Computed values

At the DD-r²SCAN level, a P_{O} center in monoclinic HfO2 (P2_1/c) (oxygen site having 4 hafnium neighbours, mean distance 2.20 Å, excess of spin-up over spin-down worth 1 μB at charge +4 and 0 μB at charge +3) (remark: it has rearranged away from the named sites; one charge is never the lowest (negative U); such values missed their lab check) shows a Franck–Condon relaxation energy in charge state +4 after a vertical transition from charge state +3 of 0.98 eV, a S_HR in charge state +4, from the geometry of charge state +3 of 26, an effective mode energy in charge state +4, one-dimensional +4/+3 configuration coordinate of 31 meV, a Franck–Condon relaxation energy in charge state +3 after a vertical transition from charge state +4 of 1.00 eV, a S_HR in charge state +3, from the geometry of charge state +4 of 27 and an effective mode energy in charge state +3, one-dimensional +4/+3 configuration coordinate of 30 meV.
At the HSE level, a Pb_{Si} center in beta-Si3N4 (M_tot = 1 μ_B at q = -1, M_tot = 0 μ_B at q = -2) (remark: one charge is never the lowest (negative U); it has rearranged away from the named sites; such values missed their lab check) shows a Franck–Condon relaxation energy in charge state -1 after a vertical transition from charge state -2 of 1.06 eV and a Franck–Condon relaxation energy in charge state -2 after a vertical transition from charge state -1 of 2.85 eV.
At the HSE level, a Zr_{Al} center in 2H-AlN (M_tot = 1 μ_B at q = 0, M_tot = 2 μ_B at q = -1) (remark: such values missed their lab check) shows a Franck–Condon relaxation energy in charge state 0 after a vertical transition from charge state -1 of 0.73 eV, a S_HR in charge state 0, from the geometry of charge state -1 of 15, an effective mode energy in charge state 0, one-dimensional 0/-1 configuration coordinate of 41 meV, a Franck–Condon relaxation energy in charge state -1 after a vertical transition from charge state 0 of 0.67 eV, a S_HR in charge state -1, from the geometry of charge state 0 of 14 and an effective mode energy in charge state -1, one-dimensional 0/-1 configuration coordinate of 40 meV.
At the HSE level, Ga on Si's site next to interstitial C in diamond cubic Si (Fd-3m) (net spin 0 μB at charge +1 and 1 μB at charge 0, in a metastable form at charge 0) (remark: it has rearranged away from the named sites; from an extrapolated curve; such values missed their lab check) shows a Franck–Condon relaxation energy in charge state 0 after a vertical transition from charge state +1 of 0.35 eV.
According to HISS, a Zn_{i} center in zinc-blende SiGe (ordered compound, not a random alloy, M_tot(q = +2) = 0 μB, M_tot(q = +1) = 1 μB) (remark: such values missed their lab check) has a Franck–Condon relaxation energy in charge state +2 after a vertical transition from charge state +1 of 0.01 eV, a S_HR in charge state +2, from the geometry of charge state +1 of 0.51, an effective mode energy in charge state +2, one-dimensional +2/+1 configuration coordinate of 27 meV, a Franck–Condon relaxation energy in charge state +1 after a vertical transition from charge state +2 of 0.01 eV, a S_HR in charge state +1, from the geometry of charge state +2 of 0.51 and an effective mode energy in charge state +1, one-dimensional +2/+1 configuration coordinate of 27 meV.
At the r²SCAN level, a C_{i} center in alpha-Al2O3 (R-3c) (M_tot = 0 μ_B at q = 0, M_tot = 1 μ_B at q = -1) (remark: a lower electronic state was found; such values missed their lab check) shows a Franck–Condon relaxation energy in charge state 0 after a vertical transition from charge state -1 of 1.70 eV, a S_HR in charge state 0, from the geometry of charge state -1 of 32, an effective mode energy in charge state 0, one-dimensional 0/-1 configuration coordinate of 47 meV, a Franck–Condon relaxation energy in charge state -1 after a vertical transition from charge state 0 of 1.68 eV, a S_HR in charge state -1, from the geometry of charge state 0 of 32 and an effective mode energy in charge state -1, one-dimensional 0/-1 configuration coordinate of 46 meV.
According to DD-r²SCAN, a Pd_{Si} center in low quartz (SiO2) (M_tot = 0 μ_B at q = -2, M_tot = 1 μ_B at q = -3) (remark: a lower electronic state was found; an unsure charge correction; a lower state was found; such values missed their lab check) has a Franck–Condon relaxation energy in charge state -2 after a vertical transition from charge state -3 of 1.91 eV and a Franck–Condon relaxation energy in charge state -3 after a vertical transition from charge state -2 of 1.89 eV.
At the r²SCAN level, the V_{O}–H_{i} center in InGaZnO4 (P2/m) (cation-ordered structure, O site coordinated by 3 In + 1 Zn, average distance 2.12 Å, total magnetic moment 1 μB for q = +2 and 0 μB for q = +1, metastable configuration for q = +1) (remark: one charge is never the lowest (negative U); the pair isn't bound at some charges; such values missed their lab check) shows a Franck–Condon relaxation energy in charge state +2 after a vertical transition from charge state +1 of 1.15 eV and a Franck–Condon relaxation energy in charge state +1 after a vertical transition from charge state +2 of 0.78 eV.
At the HSE level, the Sn_{Ga}–V_{Ga} center in hexagonal GaN (M_tot = 3 μ_B at q = +1, M_tot = 2 μ_B at q = 0) (remark: the spin is unsure; such values missed their lab check) shows a Franck–Condon relaxation energy in charge state +1 after a vertical transition from charge state 0 of 0.59 eV, a S_HR in charge state +1, from the geometry of charge state 0 of 16, an effective mode energy in charge state +1, one-dimensional +1/0 configuration coordinate of 32 meV, a Franck–Condon relaxation energy in charge state 0 after a vertical transition from charge state +1 of 0.57 eV, a S_HR in charge state 0, from the geometry of charge state +1 of 15 and an effective mode energy in charge state 0, one-dimensional +1/0 configuration coordinate of 33 meV.
According to DD-r²SCAN, a W_{Zr} center in monoclinic ZrO2 (M_tot = 0 μ_B at q = +2, M_tot = 1 μ_B at q = +1) (remark: such values missed their lab check) has a Franck–Condon relaxation energy in charge state +2 after a vertical transition from charge state +1 of 0.92 eV, a S_HR in charge state +2, from the geometry of charge state +1 of 15, an effective mode energy in charge state +2, one-dimensional +2/+1 configuration coordinate of 54 meV, a Franck–Condon relaxation energy in charge state +1 after a vertical transition from charge state +2 of 0.96 eV, a S_HR in charge state +1, from the geometry of charge state +2 of 16 and an effective mode energy in charge state +1, one-dimensional +2/+1 configuration coordinate of 53 meV.
According to r²SCAN, a Hg_{Ga} center in beta-Ga2O3 (gallium site having 6 oxygen neighbours, mean distance 2.00 Å, excess of spin-up over spin-down worth 2 μB at charge +1 and 1 μB at charge 0) (remark: from an extrapolated curve; such values missed their lab check) has a Franck–Condon relaxation energy in charge state +1 after a vertical transition from charge state 0 of 0.66 eV and a S_HR in charge state +1, from the geometry of charge state 0 of 16.
According to HSE, a Tc substitutional on Ga in zinc blende gallium phosphide (F-43m, no. 216) (net magnetization 0 μB (q = 0), 1 μB (q = -1)) (remark: such values missed their lab check) has a Franck–Condon relaxation energy in charge state 0 after a vertical transition from charge state -1 of 0.19 eV, a S_HR in charge state 0, from the geometry of charge state -1 of 9.3, an effective mode energy in charge state 0, one-dimensional 0/-1 configuration coordinate of 18 meV, a Franck–Condon relaxation energy in charge state -1 after a vertical transition from charge state 0 of 0.18 eV, a S_HR in charge state -1, from the geometry of charge state 0 of 9.1 and an effective mode energy in charge state -1, one-dimensional 0/-1 configuration coordinate of 18 meV.
At the DD-r²SCAN level, a V_{C} center in cubic diamond (C) (M_tot = 0 μ_B at q = +2, M_tot = 1 μ_B at q = +1) (remark: such values missed their lab check) shows a Franck–Condon relaxation energy in charge state +2 after a vertical transition from charge state +1 of 0.13 eV, a S_HR in charge state +2, from the geometry of charge state +1 of 1.2, an effective mode energy in charge state +2, one-dimensional +2/+1 configuration coordinate of 101 meV, a Franck–Condon relaxation energy in charge state +1 after a vertical transition from charge state +2 of 0.12 eV, a S_HR in charge state +1, from the geometry of charge state +2 of 1.2 and an effective mode energy in charge state +1, one-dimensional +2/+1 configuration coordinate of 102 meV.
At the HISS level, interstitial Si in 4H-SiC (P63mc) (net spin 1 μB at charge -1 and 0 μB at charge -2) (remark: one charge is never the lowest (negative U); such values missed their lab check) shows a Franck–Condon relaxation energy in charge state -1 after a vertical transition from charge state -2 of 0.62 eV, a S_HR in charge state -1, from the geometry of charge state -2 of 12, an effective mode energy in charge state -1, one-dimensional -1/-2 configuration coordinate of 46 meV, a Franck–Condon relaxation energy in charge state -2 after a vertical transition from charge state -1 of 0.54 eV, a S_HR in charge state -2, from the geometry of charge state -1 of 10 and an effective mode energy in charge state -2, one-dimensional -1/-2 configuration coordinate of 47 meV.
According to HISS, a Ti_{Ge} center in diamond-cubic Ge (Fd-3m) (M_tot = 0 μ_B at q = 0, M_tot = 1 μ_B at q = -1) (remark: such values missed their lab check) has a Franck–Condon relaxation energy in charge state 0 after a vertical transition from charge state -1 of 0.04 eV, a S_HR in charge state 0, from the geometry of charge state -1 of 2.4, an effective mode energy in charge state 0, one-dimensional 0/-1 configuration coordinate of 17 meV, a Franck–Condon relaxation energy in charge state -1 after a vertical transition from charge state 0 of 0.04 eV, a S_HR in charge state -1, from the geometry of charge state 0 of 2.4 and an effective mode energy in charge state -1, one-dimensional 0/-1 configuration coordinate of 16 meV.
According to HISS, an Ir_{i} center in zinc-blende GaAs (F-43m) (net magnetization 2 μB (q = +1), 1 μB (q = 0), metastable geometry for q = +1) (remark: the spin is unsure; such values missed their lab check) has a Franck–Condon relaxation energy in charge state +1 after a vertical transition from charge state 0 of 0.35 eV, a S_HR in charge state +1, from the geometry of charge state 0 of 40, an effective mode energy in charge state +1, one-dimensional +1/0 configuration coordinate of 9 meV, a Franck–Condon relaxation energy in charge state 0 after a vertical transition from charge state +1 of 0.29 eV, a S_HR in charge state 0, from the geometry of charge state +1 of 23 and an effective mode energy in charge state 0, one-dimensional +1/0 configuration coordinate of 12 meV.